DFT results

According to r2SCAN, tetragonal Sr4SbAsO (P4/nmm) has a volume of 29.2 A^3/atom.
According to hybrid HSE06, quasi-harmonic to first order, Ti2Si2O7 (C2/m) has a mean αL (HSE06, 300–1000 K) of 4.4 ppm/K, an average linear thermal expansion coefficient at room temperature (HSE06) of 3.2 ppm/K, an average Grüneisen parameter at room temperature (HSE06) of 0.62 and a HSE06-calculated thermal pressure slope αV·KT at room temperature of 1.53 MPa/K.
According to r2SCAN, rhombohedral Mo2Ti2C3 (R-3m) (spin-orbit: if heavy) has a lowest principal value of ρe-ph at room temperature from r2SCAN with any correction for spin-orbit interaction of 25.89 μΩ-cm, a r2SCAN electrical resistivity anisotropy ratio (max/min, including any SOC correction) of 1.62, a Ziman resistivity ρe-ph at T = 77 K (r²SCAN plus SOC correction, if any) of 2.77 μΩ-cm, a r2SCAN phonon-limited temperature coefficient of resistivity α at room temperature with any correction for spin-orbit coupling of 0.442 % per K, a r2SCAN Drude scattering time τ of electrons at room temperature, including any SOC correction of 7.1 fs and a Drude plasma frequency from r2SCAN, SOC-corrected where applicable of 4.81 eV.
At the r2SCAN level, Ba2LaCu3O7 (Pmmm) shows a formation energy of -2.03 eV atom⁻¹.
According to HSE06, KTeF5 (Pbcm) has a calculated smallest valence-to-conduction band separation at the same k-point of 7.02 eV.
At the r2SCAN+rVV10 level, Ruddlesden-Popper ZrBa2S4 shows a calculated VBM–CBM gap of 0.89 eV.
At the r2SCAN level, cubic CaNaP(111) (F-43m) (remark: may be polar) shows a γ_surf of 0.61 J/m^2.
At the r2SCAN+rVV10 level, tetragonal InBaAs(110) (P4/nmm) shows a γ_surf of 0.38 J/m^2.
At the r2SCAN+rVV10 level, monoclinic CuBi5S8 (C2) shows a formation energy of -0.42 eV atom⁻¹.
At the HSE06 level, trigonal MgBaO2 (P3_121) shows a calculated smallest valence-to-conduction band separation at the same k-point of 4.82 eV and a calculated electronic band gap Eg with SOC included of 4.70 eV.
According to Boltzmann equation in r2SCAN, with Sr's mass set to 40.1, tetragonal Ti4SrO9 (P4/n) (temperature: 300, mass of: Sr, mass: 40.1) (remark: relaxed again to a c axis 7% shorter than its try's) has a coherence fraction κC/(κP + κC) at room temperature from r2SCAN BTE calculations with one element's mass modified of 7.38 %, a r2SCAN BTE 4ph share of heat-carrying phonon scattering at room temperature with mass substitution on one element of 5.1 %, a phonon MFP at 50% κL accumulation at room temperature from the r2SCAN BTE with the atomic mass of one element modified of 41.6 nm, a κL along a at room temperature (BTE, r2SCAN, one element's mass modified) of 8.86 W/m-K, a b-axis lattice thermal conductivity at room temperature (BTE, r2SCAN) with the atomic mass of one element changed of 8.86 W/m-K and a κph ∥ c (300 K, phonon BTE, DFT-r2SCAN, modified mass for one element) of 3.64 W/m-K.
At the r2SCAN level, the (111) surface plane of monoclinic lutetium metaphosphate (LuP3O9) (Cc) shows a γ_surf of 0.91 J/m^2.